Simulation summary

## Au(111) on Sr-ended SrZrO3(010) (orthorhombic perovskite structure)
r2SCAN+rVV10 results
remark: this method failed a lab check: a work of adhesion's change between two substrates
work of separation: 0.80 J/m2
work of adhesion W_ad (at most 2γ_metal): 0.80 J/m2
wetting angle: 110 °

## FeGe/diamond(001)
r²SCAN results
interface energy per unit area: 3.41 J/m2

## HfSSe/ZrS₂ van der Waals heterostructure
HSE06 with r2SCAN's spin-orbit shift results
computed bandgap of ZrS₂: 1.981 eV
computed bandgap of HfSSe: 1.411 eV

## Y₃TaO₇(110)/HfSe₂(0001) junction
r2SCAN+rVV10 with HSE06 band edges results
E_v(Y₃TaO₇) - E_v(HfSe₂): -2.60 eV
E_c(Y₃TaO₇) - E_c(HfSe₂): 1.47 eV

## Fm-3m HoTe(100) on P63/mmc C(0001)
r2SCAN+rVV10 results
work of separation: 0.50 J/m2
shortest distance across the interface: 2.52 angstrom
Φ(HoTe) − Φ(C): -0.93 eV

## rhombohedral Ga₂O₃(0001) with a TiB₂(10-11) overlayer
r2SCAN+rVV10 results
shortest distance across the interface: 1.49 angstrom
interface dipole (ID): 0.07 eV

## P63/mmc Ti(0001) on P-3m1 Pr2O3(0001)
r2SCAN+rVV10 results
shortest distance across the interface: 1.96 angstrom
interface dipole (ID): 2.51 eV

## phosphorene on HfS3
r2SCAN+rVV10 with HSE06 band edges results
remark: this method failed a lab check: barrier for holes
E_v(HfS₃) - E_v(phosphorene): -1.196 eV